Calculated properties

* ZrAuCl6 (space group P-1): rVV10 energy of formation -1.35 eV/atom